formula & space group & case & method & remark & ω$_{max}$(Γ) [cm-1] \\
\hline
Cd2Y & Fd-3m & - & DFT (LDA) & without LO-TO splitting & 209 \\
As1 F1 O1 & No. 2 & at 4 GPa & SevenNet-l3i5+D3(BJ) (machine-learned potential) & without LO-TO splitting & 693 \\